DFT results

1. ScTe2Sb3Se (R3m, No. 160), on the lattice of ScTe2Bi3Se: vdW-DF-C09 mean density of states in a window of roughly ±0.2 eV centred on EF 0.584 states/eV per atom
2. TaNbCN (P3m1, No. 156), -0.5% biaxial strain in the (0001) plane: LDA mean density of states in a window of roughly ±0.2 eV centred on EF 0.395 states/eV per atom, Fermi velocity averaged over the Fermi surface 4.548 10⁵ m/s
3. HfNbC2 (P-6m2, No. 187): PBE mean density of states in a window of roughly ±0.2 eV centred on EF 0.695 states/eV per atom, Fermi velocity averaged over the Fermi surface 2.984 10⁵ m/s
4. Ni2PI (Cm), +3.6% biaxial strain in the (001) plane, other dimensions held: PBE mean density of states in a window of roughly ±0.2 eV centred on EF 0.732 states/eV per atom, E(ε) − E(0) 29.34 meV atom⁻¹, mean biaxial stress (tension positive) 6.650 GPa
5. TiCrP (P-62m), at 15 GPa: r2SCAN mean density of states in a window of roughly ±0.2 eV centred on EF 0.446 states/eV per atom
6. Pd3PtGe2Si2 (Pm, No. 6): LDA mean density of states in a window of roughly ±0.2 eV centred on EF 0.302 states/eV per atom
7. HfTiWC (P-6m2, No. 187): LAK mean density of states in a window of roughly ±0.2 eV centred on EF 0.758 states/eV per atom
8. VNbS4 (I-4m2, No. 119): PBE mean density of states in a window of roughly ±0.2 eV centred on EF 0.497 states/eV per atom
9. B2 RhAl (Pm-3m): AM05 mean density of states in a window of roughly ±0.2 eV centred on EF 0.262 states/eV per atom, Fermi velocity averaged over the Fermi surface 5.787 10⁵ m/s
10. titanium monosilicide (TiSi) (Fm-3m, No. 225): LDA mean density of states in a window of roughly ±0.2 eV centred on EF 0.298 states/eV per atom, Fermi velocity averaged over the Fermi surface 3.591 10⁵ m/s, energy relative to the Pnma phase 358.6 meV atom⁻¹
11. ordered Sn0.125Si0.375Ge0.5 (Cm, No. 8): GFN1-xTB (tight binding) mean density of states in a window of roughly ±0.2 eV centred on EF 0.069 states/eV per atom
12. CuAl (R-3m, No. 166): AM05 mean density of states in a window of roughly ±0.2 eV centred on EF 0.342 states/eV per atom, Fermi velocity averaged over the Fermi surface 8.788 10⁵ m/s
13. WNbC2 (R-3m), on the lattice of CrNbC2: PBE mean density of states in a window of roughly ±0.2 eV centred on EF 0.401 states/eV per atom, Fermi velocity averaged over the Fermi surface 7.195 10⁵ m/s
14. bct elemental tin (I4/mmm, No. 139): PBE mean density of states in a window of roughly ±0.2 eV centred on EF 0.521 states/eV per atom, Fermi velocity averaged over the Fermi surface 15.60 10⁵ m/s
15. Heusler MnNi2Ge: PBEsol mean density of states in a window of roughly ±0.2 eV centred on EF 0.666 states/eV per atom, Fermi velocity averaged over the Fermi surface 4.046 10⁵ m/s, spin polarization near the Fermi level -26.15 %, largest on-site spin moment 3.331 μ_B
16. LaPbAlNbO6 (F-43m, No. 216), -4.5% biaxial strain in the (001) plane: r2SCAN+rVV10 mean density of states in a window of roughly ±0.2 eV centred on EF 0.432 states/eV per atom